Within r2SCAN, Co2SiO4 [No. 62] (remark: the magnetic order is undecided) is found to have a largest atomic moment of 2.58 μB, a magnetisation of 0.00 T and a lead of parallel spins over the best other order of -22 meV per magnetic atom. Experimentally, it has an ordered moment of 3.37 μB (olivine, single crystal, for Co, 2.5 K, Co2 site (x,1/4,z), total moment, single-crystal neutron diffraction).
Within HSE06, of the electrons alone, at long wavelengths, Ca3MoO6 [P21/c] is found to have a birefringence of 0.039 and a refractive index of 2.016.
Within r2SCAN, Rh2BeO4 [No. 62] is found to have a net magnetic moment of 0.0 μB per atom.
AlV2B6 [No. 191] was studied in r2SCAN, where its density equals 4.47 g/cm³, its energy above competing phases equals 27 meV/atom, its cohesive energy equals 6.07 eV/atom and its states at Fermi level equals 0.24 per eV per atom.
Ti3MgN4 [No. 166] (spin-orbit: if heavy) was studied in anisotropic Eliashberg theory in r²SCAN, where its superconducting temperature by anisotropic Eliashberg theory in r2SCAN, with any correction for spin-orbit coupling equals 8.3 K.
Within r²SCAN+rVV10, a (010) slab of Bi4Ca3Sr2 [No. 14] is found to have an ionization potential of 3.0 eV.
Within Boltzmann equation in r²SCAN, Y2SiTe [R-3m] (remark: without scattering by electrons; metallic, and in good metals electrons carry most of the heat; the lattice part leaves out scattering by electrons, so may be too high) is found to have a ratio of the best direction's lattice thermal conductivity to the worst's at 300 K by the Boltzmann equation in r2SCAN of 1.07, a lattice thermal conductivity in r2SCAN at 300 K in the worst direction of 12.68 W/(m K) and a mean lattice thermal conductivity at 300 K by the Boltzmann equation in r2SCAN of 12.97 W/(m K).
The (10-14) surface of HgZnS2 [R3m] was studied in r²SCAN+rVV10, where its surface energy equals 0.5 J/m².
Cu3Pt2Tb [No. 191] was studied in r2SCAN, where its density equals 12.84 g/cm³, its energy above competing phases equals 20 meV/atom and its states at Fermi level equals 0.24 per eV per atom.
Within r2SCAN, AgSrP [No. 194] is found to have a calculated band gap of 0.6 eV.
NaSb2Te4 [No. 166] was studied in r²SCAN+rVV10, where its volume equals 32 Å³ per atom.
Within HSE06, ZnBe2Te3 [Cc] is found to have a lattice thermal conductivity along a at 300 K by the Boltzmann equation in HSE06 of 18.78 W/(m K), a lattice thermal conductivity along b at 300 K by the Boltzmann equation in HSE06 of 16.85 W/(m K), a lattice thermal conductivity along c at 300 K by the Boltzmann equation in HSE06 of 18.41 W/(m K), a free path beyond which half of the heat is carried at 300 K by the Boltzmann equation in HSE06 of 226.0 nm, a mean lattice thermal conductivity with one isotope of each element at 300 K by the Boltzmann equation in HSE06 of 19.50 W/(m K) and a share of the heat-carrying phonons' scattering that is by four-phonon collisions at 300 K by the Boltzmann equation in HSE06 of 7.4 %.
Within strained cells' stresses (r²SCAN), MoMgN2 [No. 194] is found to have a longitudinal modulus, as AMSET was given it of 534 GPa.
Within r2SCAN, a (111) slab of AlRhSc2 [No. 225] is found to have a surface energy of 1.3 J/m².
Within r²SCAN+U, CaTiV(PO4)3 [R3c] is found to have a density of 3.05 g/cm³ and an energy above competing phases of -1 meV/atom.
Within r²SCANh, BeCu2GeS4 [No. 82] is found to have a calculated least direct gap of 2.24 eV, a calculated band gap with spin-orbit coupling of 2.09 eV, a density of 4.09 g/cm³ and an energy above competing phases of -12 meV/atom.
Within r2SCAN, Fe2Rh5Ge [Pbam] is found to have a bulk modulus of 226 GPa.
CrMn2O6 [No. 162] was studied in r2SCAN (remark: the magnetic order is undecided), where its largest atomic moment equals 2.34 μB and its magnetisation equals 0.00 T.
InFeLi2O4 [No. 119] was studied in r²SCAN+U, where its density equals 5.16 g/cm³ and its energy above competing phases equals 29 meV/atom.
Within r2SCAN, Re3CsO6F10 [No. 2] is found to have a density of 4.83 g/cm³, an energy above competing phases of -13 meV/atom and a cohesive energy of 4.75 eV/atom.
Sr2CuAs2O8 [No. 12] was studied in Boltzmann equation in r²SCAN+U, where its share of the lattice thermal conductivity that is tunnelling between modes at 300 K by the Boltzmann equation in r2SCAN+U equals 19.00 % and its mean width of the phonons, as a share of their frequency, at 300 K by the Boltzmann equation in r2SCAN+U equals 5.00 %.
Within DD-r²SCANH with spin-orbit coupling, ordered Mg0.75Cd0.25Se [No. 215] is found to have a calculated band gap of 3.7 eV.
Within r2SCAN, Föppl-structure Li2O2 is found to have a lattice thermal conductivity along a at 300 K by the Boltzmann equation in r2SCAN of 7.28 W/(m K), a lattice thermal conductivity along b at 300 K by the Boltzmann equation in r2SCAN of 7.28 W/(m K), a lattice thermal conductivity along c at 300 K by the Boltzmann equation in r2SCAN of 5.70 W/(m K), a free path beyond which half of the heat is carried at 300 K by the Boltzmann equation in r2SCAN of 6.4 nm, a mean lattice thermal conductivity with one isotope of each element at 300 K by the Boltzmann equation in r2SCAN of 6.83 W/(m K) and a share of the heat-carrying phonons' scattering that is by four-phonon collisions at 300 K by the Boltzmann equation in r2SCAN of 18.0 %.
SnSb4O12 [No. 60] was studied in r2SCAN, where its density equals 4.86 g/cm³, its energy above competing phases equals 198 meV/atom and its cohesive energy equals 4.09 eV/atom.